DFT-LDA predicts that a sheet of 1T-PtSe2 [P-3m1] (2 layers) has an electron affinity of 4.8 eV.

vdW-DF3-opt2 predicts that the (100) surface of Ga2AlAs3 [C2] (18.0 Å film) has an electron affinity of 4.3 eV.

HSE06 hybrid DFT predicts that a (11$\bar{2}$0) slab of B2 P1 Sb1 [R3m] (t$_{film}$ = 8.6 Å) has an electron affinity of 4.5 eV.

r2SCAN+rVV10 gives the (100) surface of AgNiO2 [C2/m] (5.2 Å film) an electron affinity of 5.0 eV.

MS-PBEl predicts that a (100) slab of Al5 As1 Sb4 [Imm2] (t$_{film}$ = 4.3 Å) has an electron affinity of 3.6 eV.

HSE06 hybrid DFT gives a (010) slab of Cs2 K2 O4 Os1 [C2/m] (t$_{film}$ = 6.4 Å) an electron affinity of 0.9 eV.

r2SCAN+rVV10 gives a (100) slab of Hg1 Te2 Zn1 [Pmn2$_1$] (t$_{film}$ = 8.9 Å) an electron affinity of 3.8 eV.

r2SCAN meta-GGA predicts that a (100) slab of Bi2 O2 Se1 [C2/c] (t$_{film}$ = 16.5 Å) has an electron affinity of 2.9 eV.

DFT (PBEsol) gives a (010) slab of Ca1 P2 Sr1 Zn1 [Cmc2$_1$] (t$_{film}$ = 8.0 Å) an electron affinity of 1.9 eV.

N12 gives a (100) slab of Cu1 In1 S2 [Pnma] (t$_{film}$ = 12.8 Å) an electron affinity of 4.7 eV. As measured, Cu1 In1 S2 (chalcopyrite, I-42d) has an electron affinity of 4.04 eV.

HSE06@PBE gives the (100) surface of matlockite-type BaFI [P4/nmm] (13.8 Å film) an electron affinity of 1.2 eV.

HISS gives a (100) slab of Ge1 O8 Ti2 Zr1 [Cmm2] (t$_{film}$ = 9.7 Å) an electron affinity of 5.5 eV.

DFT-LDA gives an ultrathin sheet of Se1 Te3 W2 [P2$_1$/m] (2 ML) an electron affinity of 3.8 eV.

DFT (PBEsol) predicts that an ultrathin sheet of Hf1 Pt1 S6 Sn1 has an electron affinity of 5.0 eV.

HSE06 hybrid DFT gives the (110) surface of CaNbO4 [P-1] (11.2 Å film) an electron affinity of 2.4 eV.

HSE06 hybrid DFT predicts that the (001) surface of K2TlCl3 [Immm] (20.0 Å film) has an electron affinity of 1.0 eV.

r2SCAN+D3(BJ)-ATM predicts that the (010) surface of ScNbO4 [C2/c] (10.5 Å film) (remark: doubtful: the cells may differ in a second way, such as a distortion that only some of them made, so their differences needn't come from the stated change) has an electron affinity of 3.1 eV.

DFT (PBEsol) predicts that a (110) slab of As2 Ga1 In1 [Pmc2$_1$] (t$_{film}$ = 3.6 Å) has an electron affinity of 3.7 eV.

vdW-DF-C09 gives the (11-20) surface of BaOsFeO6 [P312] (10.2 Å film) (remark: doubtful) an electron affinity of 4.8 eV.

HSE06 hybrid DFT gives a (010) slab of Gd1 O2 [C2/m] (t$_{film}$ = 7.8 Å) an electron affinity of 1.0 eV.

mBEEF gives a (11$\bar{2}$0) slab of Ca2 N2 Sr1 [P$\bar{3}$m1] (t$_{film}$ = 9.8 Å) an electron affinity of 2.1 eV.

r2SCAN meta-GGA predicts that the (010) surface of Mg2Zn3SSe4 [Cm] (4.0 Å film) has an electron affinity of 3.0 eV.

HSE06 hybrid DFT gives a (110) film of SrCaMgP2 (about 8 Å thick (on the ordered crystal's own axes), with Ba for the outermost Ca) an electron affinity of 1.4 eV.

LAK predicts that a (110) slab of Cs1 K2 Sb1 [Fm$\bar{3}$m] (t$_{film}$ = 12.1 Å) has an electron affinity of 2.1 eV. In the lab, Cs1 K2 Sb1 (Fm-3m) shows an electron affinity of 1.1 eV.